DFT results

Compound	Symmetry	System	Functional	Remark	Result
TiTaMo2Si8	C222	Ga substituting for Si (next to 3 Mo, 5 Si, 1 Ta and 1 Ti), 12.5% Ga	LAK	-	density of electronic states g(E) within roughly 0.4 eV on either side of the Fermi level 0.321 states/eV per atom
GeTiO4	P312	-	WC	doubtful: it includes the strain energy of another functional's geometry	ΔE_f -2.27 eV atom⁻¹
ZrSiS (zirconium silicon sulfide)	P4/nmm	(100) slab, thickness t = 16.0 Å	TPSS	-	workfunction 4.49 eV
2H-molybdenum(IV) telluride	-	neutral molybdenum monovacancy (V_Mo), 24-atom host supercell, Te-rich regime	DFT (r2SCAN)	doubtful: it includes the strain energy of another functional's geometry	energy of formation 2.55 eV